DFT results

With DFT-r2SCAN, we obtain for CoCu2Be2 (P4/mmm) an E_f of -0.16 eV atom⁻¹.
With DFT-r2SCAN, we obtain for ZrTi2Cr3Ge3 (Amm2) an E_f of -0.47 eV atom⁻¹.
With r2SCAN+U, we obtain for MgMnFe4O8 (C2/m) an E_f of -1.95 eV atom⁻¹.
With r2SCAN+rVV10, we obtain for BaBiCuS3 (Cmcm) an E_f of -1.12 eV atom⁻¹.
Calculations on SrCu2Ga (R-3m) with DFT-PBE yield an E_f of -0.26 eV atom⁻¹.
With DFT-r2SCAN, we obtain for Gd3Yb3Tl2N (R3m) an E_f of -0.68 eV atom⁻¹.
Calculations on BaPbO2 (Cc) with DFT-r2SCAN yield an E_f of -2.06 eV atom⁻¹.
With r2SCAN+rVV10, we obtain for Pb3P2S8 (P213) an E_f of -0.54 eV atom⁻¹.
With DFT-r2SCAN, we obtain for SrMgPt (Pnma) an E_f of -0.79 eV atom⁻¹.
With DFT-r2SCAN, we obtain for SrGaSi (P-6m2) an E_f of -0.55 eV atom⁻¹.
With DFT-r2SCAN, we obtain for Hf2Zr3Ge3 (P63/mcm) an E_f of -0.82 eV atom⁻¹.
Calculations on VTcCl6 (P1) with r2SCAN+rVV10 yield an E_f of -1.38 eV atom⁻¹.
Calculations on Mn4GeSe2 (I4/mmm) with DFT-r2SCAN yield an E_f of -0.57 eV atom⁻¹.
Calculations on Li2SiO3 (Cmc21) with r2SCAN0 yield an E_f of -2.79 eV atom⁻¹. As measured, it has a formation enthalpy of -1649.5 kJ/mol (single crystal, 298.15 K).
Calculations on ordered Rb0.5Na0.5VO3 (P-1) with DFT-r2SCAN yield an E_f of -2.50 eV atom⁻¹.
With r2SCAN+rVV10, we obtain for NaTl2O2F3 (R-3m) an E_f of -1.72 eV atom⁻¹.
Calculations on Li2NiFeO4 (P2/c) with r2SCAN+U yield an E_f of -1.69 eV atom⁻¹.
Calculations on UAs2 (Pnma) with DFT-r2SCAN yield an E_f of -0.85 eV atom⁻¹. When UAs2 (P4/nmm) is measured, the formation enthalpy is -251 kJ/mol (298 K).
Calculations on HoTeF (R-3m) with r2SCAN+rVV10 yield an E_f of -2.71 eV atom⁻¹.
Calculations on Pt4Se3Cl2 (Pmmm) with r2SCAN+rVV10 yield an E_f of -0.43 eV atom⁻¹.
Calculations on double perovskite Pb2MgTeO6 (R-3) with DFT-r2SCAN yield an E_f of -1.62 eV atom⁻¹.
Calculations on ordered K0.5Li0.5LuTe2 (R-3m) with r2SCAN+rVV10 yield an E_f of -1.51 eV atom⁻¹.
With DFT-r2SCAN, we obtain for Ar2AgBiF6 (Fm-3m) an E_f of -1.49 eV atom⁻¹.
Calculations on KNaCrO4 (Imma) with r2SCAN+U yield an E_f of -1.94 eV atom⁻¹.
With DFT-PBE, we obtain for HfFeP (Pnma) an E_f of -1.04 eV atom⁻¹.
With r2SCAN+U, we obtain for Li7V2O4F7 (C2) an E_f of -2.88 eV atom⁻¹.
With DFT-r2SCAN, we obtain for Cs5Mn2O6 (C2/m) an E_f of -1.70 eV atom⁻¹.
Calculations on NbBO4 (I41/a) with DFT-r2SCAN yield an E_f of -2.60 eV atom⁻¹.
Calculations on melilite Sr2CoSi2O7 with DFT-r2SCAN yield an E_f of -2.92 eV atom⁻¹.
With DFT-HSE06, we obtain for CsK2Sb (Fm-3m) an E_f of -0.46 eV atom⁻¹.
Calculations on neltnerite (CaMn6SiO12) with r2SCAN+U yield an E_f of -2.38 eV atom⁻¹.
With DFT-r2SCAN, we obtain for antiperovskite Rb3OBr an E_f of -1.43 eV atom⁻¹.